Calculated properties

Task: estimate the DFT (r2SCAN) result for a Ga atom (neighbours O at 1.81, 1.85, 1.87 and 1.91 Å; nearest metal In at 3.02 Å) in amorphous In-Ga-Zn oxide (In:Ga:Zn = 2:1:1) (defect-free, quenched sample 8) (remark: not checked against measurements; a learned potential made the glass).
Answer: initial-state Ga 1s core-level binding energy shift relative to the Ga average in the defect-free film 0.12 eV

Task: estimate the HSE06 ΔSCF on r2SCAN+rVV10 geometries result for a Hf atom (bonded to 4 N, and to 2 N of the surface) of intact adsorbed Hf(NMe2)4 on bare AlN(10-10) (coverage 0.59 per nm²) (remark: its lab check passed, but had no case like this; partly dissociated, with a bond stretched by over 18%; its calibration, in a metal, may not carry over; less sure for a transition metal in a compound).
Answer: binding energy Eb of the hafnium 4f7/2 level with respect to the vacuum level of the surface without adsorbates (calibrated to one measured line) 21.50 eV